Compound & Case & Theory & Remark & log10 of the per-bond transition state theory rate in s⁻¹ at 80 °C with 1 M preformed etchant complex \\
\hline
oxidation in aqueous solution of the Si-Si bond in Si(OH)$_{2}$-Si on an edge of a ten-silicon-atom cage capped with H, mimicking a (100) face, by H$_{2}$O$_{2}$ together with NH$_{3}$ & microsolvated by 3 additional waters, 1 M etchant with its components preassociated, oxidation via a stepwise route & PBE0-D3(BJ)/SMD//B3LYP-D4 & this method missed its lab check; the change with temperature is unreliable & 4.3 \\